First-principles data

AgCrF₄ [P2₁/c] by r2SCAN+U → mean atomic volume 13 A^3/atom
CdSiN2 [Pna21] by r2SCAN meta-GGA → ρ 5.90 g/cm3, energy relative to competing phases 17 meV per atom, atomization energy per atom 4.56 eV per atom
K₂Na₂NbW₃O₁₂ [Pmm2] by r2SCAN meta-GGA → computed band gap 0.0 eV
TlBa₂SbO₆ [Fm3̄m] by r2SCAN meta-GGA → ρ 7.75 g/cm3, energy relative to competing phases 5 meV per atom, atomization energy per atom 4.68 eV per atom
Ni₁₂CuGe₃ [P4/mmm] by r2SCAN meta-GGA → lowest formation energy of an A_B + B_A antisite defect pair -0.03 eV
Sc₅Si₂Sb₂ [Cmce] by r2SCAN+rVV10 → modulus of elasticity in shear 48 GPa, elastic modulus 121 GPa
Hf₃Al [P6₃/mmc] by r2SCAN+rVV10 → B_0 115 GPa
sodium strontium orthoborate [P2₁/c] by DD-RSH-CAM with spin-orbit coupling → computed difference between the lowest direct and fundamental band gaps (E_dir − E_g) in DD-RSH-CAM 0.03 eV
CsAuSnSe3 [C2/m] by HSEsol → net magnetization 0.0 μB/atom
Gd₃As₂Te [P3̄m1] by HSE06 hybrid DFT → computed band gap 0.0 eV
ScP5 [P21/m] by HSE06 hybrid DFT → computed band gap 0.8 eV
Sn₃S₄ [C2/m] by HSE06 hybrid DFT → computed E_g (direct) 0.74 eV, computed band gap with SOC 0.74 eV
SmSF [P4/nmm] by r2SCAN meta-GGA → B_0 112 GPa
YBiSe₃ [Pnma] by HSE06+D3 → mean atomic volume 25 A^3/atom
Zn₂NCl [Pna2₁] by r2SCAN meta-GGA → ρ 4.44 g/cm3, energy relative to competing phases -109 meV per atom, atomization energy per atom 2.90 eV per atom
potassium trifluoromethanolate [P2₁/c] by r2SCAN+rVV10 → net magnetization 0.0 μB/atom
Ta2Ni3Ru3 [Pmmm] by r2SCAN meta-GGA → ρ 13.13 g/cm3, energy relative to competing phases 10 meV per atom, atomization energy per atom 6.39 eV per atom, electronic DOS g(E_F) 0.68 per eV per atom
MgSn₂O₃ [Pnma] by HSEsol → computed E_g (direct) 1.88 eV, ρ 5.66 g/cm3, energy relative to competing phases 116 meV per atom
SrBi2O4 [C2/m], Ru on Bi's site by the study of a defect in HSE06 (with r2SCAN+rVV10's lattice and size correction) → donor ionisation energy E_C − E_D calculated with HSE06 1.92 eV, HSE06 defect acceptor level above the VBM 2.81 eV, HSE06 ionization energy of the deepest defect level, measured from the nearer band edge 1.86 eV
Bi₂ZrO₅ [Pnma] by r2SCANh → computed E_g (direct) 2.49 eV, computed band gap with SOC 2.10 eV, ρ 9.21 g/cm3, energy relative to competing phases 62 meV per atom
Li3PdCu3 [P63/m], (10-10) surface by r2SCAN meta-GGA → E_vac − E_F 2.8 eV
Ag₃Sc(PO₄)₂ [C2/m] by r2SCAN+rVV10 → ρ 5.35 g/cm3, energy relative to competing phases 20 meV per atom, atomization energy per atom 5.18 eV per atom
α-VIr [Cmmm], (110) surface by r2SCAN meta-GGA → surface energy σ 2.6 J m-2
WNiB(2 1 0) slab [Pnma] by r2SCAN meta-GGA (remark: on (210), O next to W, H to B and Ni) → adsorption energy ΔE_ads of H₂O dissociated into neighboring fragments, calculated with r2SCAN -1.54 eV
K₂SnSe₃ [P2₁/c] by r2SCAN meta-GGA → separation between the STH level and the top of the valence band 1.00 eV, E_ST(h⁺) 0.22 eV
gallium monoselenide [I4/mmm] by r2SCAN+rVV10 → heat of formation -0.4 eV per atom; vs observed: GaSe (phase not stated): formation enthalpy -146.4 kJ/mol (298 K)
BaCa(CO3)2 [P321] by r2SCAN+U ΔSCF, scaled to measurement → estimated energy of the first Ce³⁺ 4f–5d absorption band 3.57 eV
Sr₅Sn₂Bi(0 0 1) slab [I4/mcm] by r2SCAN meta-GGA → surface energy σ 0.5 J m-2
Pt2Sn3 [P63/mmc] by r2SCAN+rVV10 → heat of formation -0.5 eV per atom
Fe17Ni12 [I-43m], neutral Ni vacancy by r2SCAN meta-GGA → M_tot(with vacancy) − M_tot(pristine) -0.11 Bohr magnetons
Sr₂F₅(011̄5) slab [R3̄m] by r2SCAN+rVV10 → surface energy σ 0.5 J m-2
Y₂ZnS₄ [Pnma] by r2SCAN meta-GGA → mean atomic volume 24 A^3/atom